When (1-ethyl-1,4-cyclohexadiene)(ethylbenzene)ruthenium adsorbed on a full inhibitor layer of pyridine (bound by pyridine → C5H4N* + ½ H2; 4.7 per nm²) on bare Cu(111) (1.48 nm² cell, gas at 10 Pa) is calculated with transition-state theory on rev-vdW-DF2//r2SCAN+rVV10 (remark: not checked against measurements; with estimated vibrations), the log10 of the equilibrium fractional coverage by the intact molecule, ignoring reactions (250 °C) is -10.3.

When bis(ethylcyclopentadienyl)ruthenium adsorbed on a full inhibitor layer of bis(dimethylamino)dimethylsilane (bound by SiMe2(NMe2)2 + H* → SiC4H12N* + C2H7N; 1.9 per nm²) on non-crystalline RuO2 skin on Ru(0001) carrying 3.8 OH groups per nm² (native oxide of ruthenium, modelled) (lateral cell area 1.57 nm², under 10 Pa of gas) is calculated with transition-state theory on r2SCAN+rVV10 (remark: not checked against measurements; one patch of a glass that a learned potential made; with estimated vibrations), the log10 of the equilibrium fractional coverage by the intact molecule, ignoring reactions (250 °C) is -7.2.

When bis(ethylcyclopentadienyl)ruthenium adsorbed on a full inhibitor layer of 3-hexyne (bound by hexyne + H* → C6H11*; 2.8 per nm²) on native oxide of Co metal (wurtzite CoO(0001) model, 5.7 bridging OH groups per nm²) (lateral cell area 1.40 nm², under 10 Pa of gas) is calculated with transition-state theory on rev-vdW-DF2//r2SCAN+rVV10 (remark: not checked against measurements; this method nearly closes the oxide's gap; with estimated vibrations), the log10 of the equilibrium fractional coverage by the intact molecule, ignoring reactions (250 °C) is -9.6.

We ran transition-state theory on ωB97M-V//r2SCAN+rVV10 on dicobalt hexacarbonyl tert-butylacetylene adsorbed on methylated a-SiO2 (SiOCH model) with 2.8 Si-CH3 and 1.4 OH per nm² (lateral cell area 1.45 nm², under 10 Pa of gas) (remark: not checked against measurements; its electronic state is in doubt; one patch of a glass that a learned potential made; the slab may have a lower form) and found that its log10 of the equilibrium fractional coverage by the intact molecule, ignoring reactions (250 °C) is -7.6.

We ran transition-state theory on rev-vdW-DF2//r2SCAN+rVV10 on tetrakis(dimethylamido)hafnium adsorbed on a full inhibitor layer of (dimethylamino)trimethylsilane (bound by SiMe3(NMe2) → SiC5H14N* + ½ H2; 2.2 per nm²), less one molecule per cell, on clean Ru(10-10) (lateral cell area 0.92 nm², under 10 Pa of gas) (remark: not checked against measurements; crowded by its periodic images; its electronic state is in doubt; r2SCAN+rVV10's magnetism here may be an artefact; with estimated vibrations) and found that its log10 of the equilibrium fractional coverage by the intact molecule, ignoring reactions (250 °C) is -5.4.

We ran transition-state theory on HSE06-D3(BJ)//r2SCAN+rVV10 on H2 adsorbed on amorphous Si3N4 with 4.3 NH2 and 4.3 NH per nm², carrying the product of CoCp(CO)2 → Co(C5H5)(CO)* + CO (lateral cell area 1.16 nm², under 10 Pa of gas) (remark: not checked against measurements; one patch of a glass that a learned potential made; the precursor's own reaction is doubtful; the slab has a lower form) and found that its log10 of the equilibrium fractional coverage by the intact molecule, ignoring reactions (250 °C) is -7.9.

When MoCl5 adsorbed on a full inhibitor layer of aniline (bound by aniline + OH* → C6H6N* + H2O; 4.6 per nm²) on hydroxylated m-HfO2(-111) (2.3 terminal OH/nm², 2.3 bridging OH/nm²) (lateral cell area 1.31 nm², under 10 Pa of gas) is calculated with transition-state theory on optB88-vdW//r2SCAN+rVV10 (remark: not checked against measurements; with estimated vibrations), the log10 of the equilibrium fractional coverage by the intact molecule, ignoring reactions (400 °C) is -8.0.

We ran transition-state theory on r2SCAN+rVV10 on tetrakis(dimethylamido)hafnium adsorbed on a full inhibitor layer of (dimethylamino)trimethylsilane (bound by SiMe3(NMe2) → SiC3H9* + C2H6N*; 1.1 per nm²), less one molecule per cell, on Mo(110) with a (2×1) overlayer of 0.5 ML O in threefold hollow sites (lateral cell area 1.82 nm², under 10 Pa of gas) (remark: not checked against measurements; with estimated vibrations) and found that its log10 of the equilibrium fractional coverage by the intact molecule, ignoring reactions (250 °C) is 0.0.

When triisobutylaluminium adsorbed on a full inhibitor layer of aniline (bound by aniline → C6H6N* + ½ H2; 2.7 per nm²) on clean W(110) (lateral cell area 1.48 nm², under 10 Pa of gas) is calculated with transition-state theory on rev-vdW-DF2//r2SCAN+rVV10 (remark: not checked against measurements; with estimated vibrations), the log10 of the equilibrium fractional coverage by the intact molecule, ignoring reactions (250 °C) is -4.2.

When H2 adsorbed on a-Ta2O5 (4.7 OH/nm²) bearing O-Ru(EtCp)* formed by O-H* + Ru(EtCp)(NC4H4) → O-Ru(EtCp)* + C4H4NH (lateral cell area 1.27 nm², under 10 Pa of gas) is calculated with transition-state theory on rev-vdW-DF2//r2SCAN+rVV10 (remark: not checked against measurements; one patch of a glass that a learned potential made; the slab has a lower form), the log10 of the equilibrium fractional coverage by the intact molecule, ignoring reactions (250 °C) is -8.2.

We ran transition-state theory on r2SCAN+rVV10 on tricarbonyl(1,3-cyclohexadiene)ruthenium adsorbed on a full inhibitor layer of aniline (bound by aniline → C6H6N* + ½ H2; 4.5 per nm²) on bare (100) face of TiN (lateral cell area 1.78 nm², under 10 Pa of gas) (remark: not checked against measurements; with estimated vibrations) and found that its log10 of the equilibrium fractional coverage by the intact molecule, ignoring reactions (250 °C) is -10.1.

We ran transition-state theory on r2SCAN+rVV10 on RuO4 adsorbed on Si0.5Ge0.5(100)-(2×1), with one H on each dimer atom (1.22 nm² cell, gas at 10 Pa) (remark: not checked against measurements; a lower, reacted state exists; one random arrangement of the alloy) and found that its log10 of the equilibrium fractional coverage by the intact molecule, ignoring reactions (250 °C) is -7.7.

We ran transition-state theory on ωB97M-V//r2SCAN+rVV10 on MoO2Cl2 adsorbed on a full inhibitor layer of octylphosphonic acid (bound by OctPO3H2 → OctPO3H2*; 4.5 per nm²) on amorphous Al2O3 with 7.2 OH/nm² (lateral cell area 1.11 nm², under 10 Pa of gas) (remark: not checked against measurements; one patch of a glass that a learned potential made; the reference layer relaxed to a lower form; the slab has a lower form; with estimated vibrations) and found that its log10 of the equilibrium fractional coverage by the intact molecule, ignoring reactions (400 °C) is -10.0.

We ran transition-state theory on r2SCAN+rVV10 on bis(ethylcyclopentadienyl)ruthenium adsorbed on a full inhibitor layer of butanethiol (bound by BuSH + OH* → C4H9S* + H2O; 5.8 per nm²) on hydroxylated hexagonal La2O3(0001), with 10.0 OH per nm² (1.20 nm² cell, gas at 10 Pa) (remark: not checked against measurements; crowded by its periodic images; the slab has a lower form; the surface has many forms, and lower ones may exist; with estimated vibrations) and found that its log10 of the equilibrium fractional coverage by the intact molecule, ignoring reactions (250 °C) is -9.6.

We ran transition-state theory on optB88-vdW//r2SCAN+rVV10 on H2 adsorbed on hydroxylated monoclinic ZrO2(-111), with 4.5 bridging OH per nm², carrying the product of O-H* + Ru(EtCp)(dmpd) → O-Ru(EtCp)* + Hdmpd (lateral cell area 1.33 nm², under 10 Pa of gas) (remark: not checked against measurements; includes a rearrangement of the surface) and found that its log10 of the equilibrium fractional coverage by the intact molecule, ignoring reactions (250 °C) is -9.4.

We ran transition-state theory on r2SCAN+rVV10 on bis(ethylcyclopentadienyl)ruthenium adsorbed on a full inhibitor layer of (dimethylamino)trimethylsilane (bound by SiMe3(NMe2) + H* → SiC3H9* + C2H7N; 2.8 per nm²), less one molecule per cell, on hydroxylated wz-ZnO(0001) slab with a bridging OH surface density of 5.6 nm⁻² (lateral cell area 1.44 nm², under 10 Pa of gas) (remark: not checked against measurements; the polar slab has an unscreened field; with estimated vibrations) and found that its log10 of the equilibrium fractional coverage by the intact molecule, ignoring reactions (250 °C) is -5.2.